According to r2SCAN meta-GGA, interstitial Cu in Mg2Sc7InZrTe14Se2 in R3m has a change of the cell's net moment with one Cu atom added of 0.00 μB.